When C4H14CdCl2N2O5S in P21 is calculated with r2SCAN+rVV10, the formation energy is -0.7 eV per atom. We ran r2SCAN on delta-MoN in P63mc and found that its formation energy is -0.5 eV per atom. Experiment gives MoN (phase not stated) a formation enthalpy of -17 kcal/mol. We ran r2SCAN on LaGaOSe2 in No. 29 and found that its formation energy is -2.1 eV per atom. When FeO in No. 12 is calculated with r2SCAN+U, the formation energy is -1.4 eV per atom. Experimentally, FeO (Fm-3m) has a formation enthalpy of -272 kJ/mol, or -1.41 eV/atom. We ran r2SCAN+U on CaFe2O4 in Pnma and found that its formation energy is -2.2 eV per atom. In experiments on CaFe2O4 (Pnma), the formation enthalpy is -1476.5 kJ/mol (298 K). When Y2VO4(AsO4) in No. 119 is calculated with r2SCAN, the formation energy is -3.0 eV per atom. When ordered Mg0.75Cd0.25O in No. 31 is calculated with r2SCAN, the formation energy is -2.4 eV per atom. When ThOS in No. 129 is calculated with r2SCAN, the formation energy is -3.4 eV per atom. When TiP3O9 in No. 9 is calculated with r2SCAN+U, the formation energy is -2.6 eV per atom. When BaSr3Ge2 in Pmc21 is calculated with r2SCAN, the formation energy is -0.7 eV per atom. We ran r2SCAN+rVV10 on Ba3Zn2As4 in C2/m and found that its formation energy is -1.1 eV per atom. When CaSn2S3 in No. 164 is calculated with r2SCAN, the formation energy is -1.0 eV per atom. We ran r2SCAN on La4NS3Cl3 in P63mc and found that its formation energy is -2.6 eV per atom. We ran r2SCAN+U on LuWO4 in No. 13 and found that its formation energy is -3.0 eV per atom. We ran r2SCAN on ScInS2 in R3m and found that its formation energy is -1.5 eV per atom. We ran r2SCAN+rVV10 on Hg3Te2Cl2 in No. 199 and found that its formation energy is -0.6 eV per atom.